InGaZnO<sub>4</sub> (#10), Sn-Li pair (Sn<sub>Ga</sub>–Li<sub>Zn</sub>), Ga and Zn ordered in rows, charge +1, spin 1/2, about C1 symmetry, nucleus: O with 2 Ga at 1.91 to 2.12 Å and 2 Zn at 1.97 to 2.01 Å, 2.69 Å from the atom with the most spin by r²SCAN on HSE06 geometries => quadrupolar coupling constant χ of oxygen-17 -1.98 MHz, spin-up minus spin-down electron count in the atom's Voronoi cell 0.039 electrons
N<sub>2</sub>H<sub>4</sub> adsorbed on a Ru(0001) slab already carrying 1.3 chd per nm², 1.59 nm² cell, chd: 1,3-cyclohexadiene by optB88-vdW//rev-vdW-DF2 (remark: the same calculation in rev-vdW-DF2 missed its lab check on clean surfaces; the search may have missed a lower arrangement of the layer) => E<sub>ads</sub> (negative if bound) -1.32 eV
amorphous Si3N4 with 4.3 NH2 and 4.3 NH per nm², band of the rock of CH3 bonded to N (the 4th highest in wavenumber of 4 such; 5 modes per cell) at the reacting site after the step N-H* + Hf(NMe2)4 → N-Hf(NMe2)3* + HNMe2, 1.2 nm² cell by r²SCAN+rVV10 (remark: such values missed their lab check in r2SCAN+rVV10; one small patch, and a learned potential made the glass; the product may have lower forms) => ν̃_harm of the band's lowest-wavenumber component 1079 cm-1, maximum harmonic wavenumber among the band's modes 1100 cm-1
MgO(111), fluorinated (13.1 μ-F per nm²), with 6.6 HF adsorbed per nm², 0.92 nm² slab cell by r²SCAN+rVV10 (remark: a rebuilt layer, which a real surface needn't reach) => ⟨q<sub>Bader</sub>⟩ before modification, surface Mg sites taking up 1 added F 1.75 e, mean Bader charge of surface Mg bonded to 1 added F, after modification 1.75 e, average length of intact back bonds to F and O before modification, for surface Mg that bonds to 1 added F 2.078 Å, bond distance averaged over the intact back bonds from surface Mg carrying 1 added F to its F and O neighbors, after modification 2.067 Å